Calculated properties

| Compound | System | Theory | Remark | 0 K thermochemical threshold energy [eV] |
|---|---|---|---|---|
| gas-phase dissociative electron attachment e⁻ + V(vinyl)4 → V(vinyl)3 + C2H3⁻ | - | ωB97M-V//ωB97X-D3(BJ) | not checked against measurements | 1.37 |
| dissociative ionization of isolated ZrCl3(hexamethyldisilazide) by electron impact, forming ZrCl3 plus a rearranged hexamethyldisilazide cation and 2 electrons | hmds: bis(trimethylsilyl)amido | r2SCAN-D4//ωB97X-D3(BJ) | not checked against measurements | 10.21 |
| gas-phase dissociative electron attachment e⁻ + Fe(chd)(CO)3 → Fe(chd)(CO)2⁻ + CO | chd: 1,3-cyclohexadiene | B2GP-PLYP-D3(BJ)//ωB97X-D3(BJ) | not checked against measurements; the double hybrid and the other functionals disagree; spin-contaminated | 1.82 |
| gas-phase dissociative ionization e⁻ + VH(vinyl)3 → VH(vinyl)2⁺ (rearranged) + C2H3 + 2 e⁻ | - | ωB97M-V//ωB97X-D3(BJ) | not checked against measurements; unsure, as CCSD(T) disagrees | 7.71 |
| gas-phase dissociative ionization e⁻ + AlCl(NMe2)2 → AlCl(NMe2) + NMe2⁺ (rearranged) + 2 e⁻ | - | ωB97M-V//ωB97X-D3(BJ) | not checked against measurements | 9.73 |
| the gas-phase dissociative electron attachment e⁻ + MnCp(C2Me2)(CO) → MnCp(CO)⁻ + MeC≡CMe | C2Me2: 2-butyne | ωB97M-V//ωB97X-D3(BJ) | not checked against measurements; a ground state's spin is unsure; spin-contaminated | 0.45 |
| gas-phase dissociative ionization e⁻ + Sc(OH)(OEt)2 → Sc(OEt)2 + OH⁺ + 2 e⁻ | - | CCSD(T)//ωB97X-D3(BJ) | not checked against measurements | 18.41 |
| gas-phase dissociative electron attachment e⁻ + Co(NH2)(cod) → Co(cod) + NH2⁻ | cod: 1,5-cyclooctadiene | r2SCAN-D4//ωB97X-D3(BJ) | not checked against measurements | 2.52 |
| gas-phase ion-pair process e⁻ + NbCl4(NCO) → NbCl4⁺ + NCO⁻ + e⁻ | - | CCSD(T)//ωB97X-D3(BJ) | not checked against measurements; some of this molecule's thresholds have a large triples correction | 7.38 |
| the gas-phase dissociative ionization e⁻ + Cu(acac)(thf) → Cu(thf) + acac⁺ (rearranged) + 2 e⁻ | acac: acetylacetonato, thf: tetrahydrofuran | PBE0-D3(BJ)//ωB97X-D3(BJ) | not checked against measurements | 12.20 |
| gas-phase dissociative electron attachment e⁻ + SeMePh → SeMe + Ph⁻ | - | B2GP-PLYP-D3(BJ)//ωB97X-D3(BJ) | not checked against measurements | 2.12 |
| gas-phase dissociative electron attachment e⁻ + BCl2(acac) → BCl(acac)⁻ + Cl | acac: acetylacetonato | CCSD(T)//ωB97X-D3(BJ) | not checked against measurements | 2.91 |
| gas-phase dissociative ionization e⁻ + TaCl3(OiPr)2 → TaCl2(OiPr)2⁺ + Cl + 2 e⁻ | - | r2SCAN-D4//ωB97X-D3(BJ) | not checked against measurements | 9.69 |
| the gas-phase dissociative ionization e⁻ + MoMeCl5 → MoCl5 + CH3⁺ + 2 e⁻ | - | CCSD(T)//ωB97X-D3(BJ) | not checked against measurements; some of this molecule's thresholds have a large triples correction | 10.37 |
| Pt(OH)⁺ + acac + 2 e⁻ dissociative-ionization channel of e⁻ + Pt(OH)(acac) in the gas phase | acac: acetylacetonato | r2SCAN-D4//ωB97X-D3(BJ) | not checked against measurements | 12.88 |
| gas-phase dissociative ionization e⁻ + TeCl(NEt2) → TeCl + NEt2⁺ (rearranged) + 2 e⁻ | - | PBE0-D3(BJ)//ωB97X-D3(BJ) | not checked against measurements | 7.07 |